Al in place of one Rh atom 4.3 Å below the Rh(111) surface; BEEF-vdW on rescaled rev-vdW-DF2 geometries (remark: the same calculation in rev-vdW-DF2 missed its lab check on pure metals); E_f(Al_Rh) with respect to solid Al and Rh: -1.72 eV
As in place of one Al atom in the top plane of the Al/Ir-terminated IrAl(110) surface; rev-vdW-DF2 (remark: this method missed its lab check on pure metals); formation energy of substitutional As at the Al site relative to AsH3(g) − 3/2 H2(g) and Al(s): 0.02 eV; impurity segregation energy, E(this site) − E(same site type 4.4 Å deep): -2.59 eV